When Na3Ta2NbO9 (Cmmm) is calculated with PBEsol (remark: doubtful), the hole effective mass (harmonic mean over directions) is 1.611 m_e.
When Sr2CN2BrI (Cm) is calculated with PBEsol, the hole effective mass (harmonic mean over directions) is 1.114 m_e, the G_H is 12.03 GPa, the VRH-averaged elastic modulus E is 31.57 GPa, the Poisson's ratio (Voigt–Reuss–Hill average) is 0.312 and the v_L (polycrystal) is 3.293 km/s.
We ran LDA on SbGaS3 (R3c) and found that its hole effective mass (harmonic mean over directions) is 0.450 m_e.
We ran r2SCAN on Al2In2BiAsSb2 (Fmm2) and found that its hole effective mass (harmonic mean over directions) is 0.089 m_e.
When CaAuO2 (C2/m) is calculated with LDA, the hole effective mass (harmonic mean over directions) is 0.584 m_e.
When Ca6SeSTe4 (C2/m) is calculated with r2SCAN, the hole effective mass (harmonic mean over directions) is 0.391 m_e.
When LaZnPO (R-3m) is calculated with r2SCAN, the hole effective mass (harmonic mean over directions) is 0.423 m_e.
When CaAl4As4Se (R3m) is calculated with TASK, the hole effective mass (harmonic mean over directions) is 0.434 m_e.